Computed values

compound  symmetry  method  average volume per atom [Å3/atom]
CrFe3  R-3m  PBEsol  10.9